First-principles data

| Compound | Functional | Remark | Barrier to pass through the sheet from where it lands [eV] |
|---|---|---|---|
| one H atom on free-standing graphene with a two-atom vacancy | rev-vdW-DF2 on r2SCAN+rVV10 geometries | r2SCAN+rVV10 missed the one such barrier measured; a trap on the path costs more to leave; only between two bound sites, not for getting free; leaving the opening costs more; partly strain, at r2SCAN+rVV10's lattice constant | 0.16 |